Computed values

MoB (space group I4$_1$/amd) by DFT-PBEsol => ab-plane electron-phonon resistivity at room temperature 12.09 μΩ cm, phonon-limited electrical resistivity ρ$_c$ at room temperature 16.00 μΩ cm, electron-phonon coupling constant λ 0.382, mean free path of electrons at room temperature 8.422 nm; vs expt.: resistivity 45 μΩ cm (α, tetragonal), resistivity 45 μΩ cm (α, 298 K)
Hf4RhPd (space group P4/mmm) by DFT-r2SCAN => ab-plane electron-phonon resistivity at room temperature 23.76 μΩ cm, phonon-limited electrical resistivity ρ$_c$ at room temperature 46.94 μΩ cm, electron-phonon coupling constant λ 0.477, mean free path of electrons at room temperature 4.775 nm
TiNbSiC (space group P6$_3$mc) by DFT-r2SCAN => ab-plane electron-phonon resistivity at room temperature 16.06 μΩ cm, phonon-limited electrical resistivity ρ$_c$ at room temperature 30.99 μΩ cm, electron-phonon coupling constant λ 0.405, mean free path of electrons at room temperature 7.410 nm
RhPd (space group P3m1) by DFT-PBEsol => ab-plane electron-phonon resistivity at room temperature 10.82 μΩ cm, phonon-limited electrical resistivity ρ$_c$ at room temperature 16.79 μΩ cm, electron-phonon coupling constant λ 0.315, mean free path of electrons at room temperature 5.735 nm
β-YAl3 (space group R-3m) by DFT-r2SCAN => ab-plane electron-phonon resistivity at room temperature 20.63 μΩ cm, phonon-limited electrical resistivity ρ$_c$ at room temperature 16.71 μΩ cm, electron-phonon coupling constant λ 0.297, mean free path of electrons at room temperature 10.73 nm
Sc2SiSe (space group P4/mmm) by DFT-r2SCAN => ab-plane electron-phonon resistivity at room temperature 20.43 μΩ cm, phonon-limited electrical resistivity ρ$_c$ at room temperature 17.09 μΩ cm, electron-phonon coupling constant λ 0.146, mean free path of electrons at room temperature 18.31 nm
LaTiGaGe$_2$ (space group I$\bar{4}$m2) by DFT-PBEsol (remark: doubtful) => ab-plane electron-phonon resistivity at room temperature 93.93 μΩ cm, phonon-limited electrical resistivity ρ$_c$ at room temperature 118.2 μΩ cm, electron-phonon coupling constant λ 0.370, mean free path of electrons at room temperature 3.600 nm
Mg$_2$Si (space group P$\bar{6}$2m) by DFT-PBEsol => ab-plane electron-phonon resistivity at room temperature 59.79 μΩ cm, phonon-limited electrical resistivity ρ$_c$ at room temperature 20.39 μΩ cm, electron-phonon coupling constant λ 0.416, mean free path of electrons at room temperature 7.891 nm
RhPt$_2$Zn$_4$ (space group I4/mmm) by DFT-r2SCAN => ab-plane electron-phonon resistivity at room temperature 15.01 μΩ cm, phonon-limited electrical resistivity ρ$_c$ at room temperature 5.550 μΩ cm, electron-phonon coupling constant λ 0.277, mean free path of electrons at room temperature 15.92 nm
Ga-III (space group I4/mmm) by DFT-PBEsol => ab-plane electron-phonon resistivity at room temperature 7.560 μΩ cm, phonon-limited electrical resistivity ρ$_c$ at room temperature 7.630 μΩ cm, electron-phonon coupling constant λ 1.244, mean free path of electrons at room temperature 7.388 nm; vs expt.: Ga (Cmce): resistivity 15.05 μΩ cm (polycrystal, 293 K), resistivity 55.5 μΩ cm (single crystal, along c, at standard temperature); Ga (phase not stated): electron–phonon coupling constant 0.4 (empirical, from tunnelling, Tc and specific heat)
Hf$_2$Nb$_2$Al$_3$ (space group P6/mmm), lattice parameters set to Hf$_2$Zr$_2$Al$_3$ values by DFT-r2SCAN => ab-plane electron-phonon resistivity at room temperature 88.32 μΩ cm, phonon-limited electrical resistivity ρ$_c$ at room temperature 67.20 μΩ cm, electron-phonon coupling constant λ 0.878, mean free path of electrons at room temperature 2.497 nm
SrZrAu$_2$Zn$_2$ (space group P$\bar{3}$m1) by DFT-r2SCAN => ab-plane electron-phonon resistivity at room temperature 30.39 μΩ cm, phonon-limited electrical resistivity ρ$_c$ at room temperature 105.4 μΩ cm, electron-phonon coupling constant λ 0.556, mean free path of electrons at room temperature 4.439 nm